At the rev-vdW-DF2 level, a (001) slab of orthorhombic F6 Pb2 Sr1 (space group No. 71) (film 6.2 angstroms in thickness) shows an E_vac − E_VBM of 6.21 eV.
At the r²SCAN+rVV10 level, the (010) surface of FeP4 (space group C2221) (10.1 Å film) shows an E_vac − E_VBM of 4.64 eV.
According to SG4, a (11-20) slab of rhombohedral As1 Bi1 Hg1 (space group No. 160) (film 10.0 angstroms in thickness) has an E_vac − E_VBM of 4.07 eV.
According to DFT-LDA, a (110) slab of monoclinic F2 O4 Pb2 Se1 (space group No. 15) (film 8.7 angstroms in thickness) has an E_vac − E_VBM of 6.16 eV.
At the MS-PBEl level, a sheet of orthorhombic Se4 Sn1 Zr1 (space group No. 36) (3 monolayers) shows an E_vac − E_VBM of 4.80 eV.
At the GGA-PBEsol level, a sheet of WTe2 (tungsten ditelluride) shows an E_vac − E_VBM of 4.75 eV.
According to DFT-LDA, a (11-20) slab of rhombohedral ordered MgSe0.5Te0.5 (space group No. 160) (film 6.6 angstroms in thickness) has an E_vac − E_VBM of 5.88 eV.
According to GGA-PBEsol, the (001) surface of BeP2 (space group C2/c) (11.2 Å film) has an E_vac − E_VBM of 4.44 eV.
According to GGA-PBEsol, a sheet of orthorhombic S1 Se1 W1 (space group No. 51) (4 monolayers) has an E_vac − E_VBM of 5.01 eV.
At the r²SCAN+rVV10 level, a (001) slab of tetragonal Ba2 N2 Ni1 (space group No. 139) (film 12.6 angstroms in thickness) shows an E_vac − E_VBM of 1.64 eV.
According to r²SCAN, the (110) surface of MgZrN2 (space group I41/amd) (4.7 Å film) has an E_vac − E_VBM of 3.69 eV.
At the mBEEF level, a (11-20) slab of rhombohedral Cl6 Cs1 I1 (space group No. 166) (film 10.0 angstroms in thickness) shows an E_vac − E_VBM of 7.80 eV.
At the GGA-PBEsol level, a (100) slab of tetragonal Cl5 Fr2 Mo1 O1 (space group No. 107) (film 7.3 angstroms in thickness) shows an E_vac − E_VBM of 5.29 eV.
According to HSE, the (010) surface of Mg3SSe2 (space group Cc) (12.4 Å film) has an E_vac − E_VBM of 6.79 eV.
At the HSE12 level, a (010) slab of triclinic Cs1 S1 Se2 V1 (space group No. 2) (film 13.1 angstroms in thickness) (remark: doubtful: this k-mesh is coarse for a metal) shows an E_vac − E_VBM of 4.51 eV.
According to sX-LDA, the (11-20) surface of InSbTe2 (space group R3m) (6.4 Å film) has an E_vac − E_VBM of 4.55 eV.
According to r²SCAN+D3(BJ), a sheet of W3MoS8 (space group Pm) (2 layers) (remark: doubtful) has an E_vac − E_VBM of 5.53 eV.
At the HSE level, a (100) slab of monoclinic N7 Sc5 Y2 (space group No. 12) (film 10.2 angstroms in thickness) shows an E_vac − E_VBM of 3.32 eV.
According to HSE12+SOC, a (010) slab of monoclinic Br3 Cs1 Pd1 (space group No. 12) (film 16.1 angstroms in thickness) has an E_vac − E_VBM of 7.40 eV.
At the TASK level, the (100) surface of Tl2HgGeTe4 (space group I-42m) (12.5 Å film) shows an E_vac − E_VBM of 5.39 eV.
At the r²SCAN level, the (100) surface of Na3GaI4 (space group I4/mmm) (9.6 Å film) shows an E_vac − E_VBM of 5.08 eV.
At the HSE level, a (010) slab of monoclinic Br2 Cl4 Rb2 Zr1 (space group No. 12) (film 10.9 angstroms in thickness) shows an E_vac − E_VBM of 7.79 eV.
At the HSE06+D3(BJ) level, a sheet of VCl3 (space group C2/m) (2 layers) shows an E_vac − E_VBM of 7.83 eV.
According to r²SCAN+D3(BJ), a sheet of monoclinic Sn2O3 (tin sesquioxide) (space group No. 12) (2 monolayers) has an E_vac − E_VBM of 5.44 eV.